First-principles data

formula  space group  functional  excess enthalpy over a mechanical mixture of F4̄3m ScN and F4̄3m GaN [meV atom⁻¹]
Ga3 N4 Sc1  P4̄3m, no. 215  RPA@r2SCAN  77.28